GGA-PBEsol predicts that Al incorporated on the Ge sublattice (next to 1 Si and 3 Sn) in Sn7Ge2Si5 (R3m, No. 160) (substituted fraction x = 1/6) has a ΔE_sub of 0.4 eV. r2SCAN meta-GGA gives Re incorporated on the Ti sublattice in ZrTiSe4 (P2/m, No. 10) (substituted fraction x = 1/4) (remark: doubtful: it includes the strain energy of another functional's geometry) a ΔE_sub of 3.6 eV. vdW-DF3-opt2 gives the (11-20) surface of NaGaSi (P63/mmc) (8.2 Å film) (remark: doubtful: it includes the strain energy of another functional's geometry) a surface energy of 0.9 J m-2. MACE-MPA-0 (machine-learned potential) predicts that Ni incorporated on the Al sublattice in ZrPt3Al2 (P63/mmc, No. 194) (substituted fraction x = 1/12) has a ΔE_sub of 1.4 eV. DFT-LDA predicts that a (110)-oriented surface of Ti2WRh (P4/mmm, No. 123) (6.6 Å thick film) has a density of states within about 0.2 eV of the Fermi energy of 1.255 states/eV per atom. GGA-PBEsol predicts that the (100) surface of NaAuO2 (Cmcm) (3.6 Å film) has an ionization potential of 4.7 eV. HSEsol gives K2Cu4Nb2TeSe7 (P1, No. 1) (middle pair) (remark: doubtful: it includes the strain energy of another functional's geometry) a binding energy Eb of the defect pair (negative for attraction) of -0.025 eV. DFT-LDA gives Br incorporated on the O sublattice (site 3 of 4) in monocalcium aluminate (CaAl2O4) (P21/m, No. 11) (substituted fraction x = 1/16) (remark: doubtful: it includes the strain energy of another functional's geometry) a ΔE_sub of 7.7 eV. GGA-PBEsol predicts that Al8C2S5O3 (P1, No. 1) has a mh* (harmonic average over directions) of 1.429 m_0. HSE06 hybrid DFT predicts that vanadium incorporated on the Co sublattice in L12-ordered CoPt3 (substituted fraction x = 1/8) (remark: doubtful) has a ΔE_sub of -1.3 eV. r2SCAN meta-GGA gives Cl incorporated on the O sublattice (site 3 of 3) in KLaTi2O6 (P4/mmm, No. 123) (substituted fraction x = 1/24) a ΔE_sub of 3.5 eV. DFT-LDA gives NH4At (P-43m, No. 215) a mh* (harmonic average over directions) of 0.784 m_0.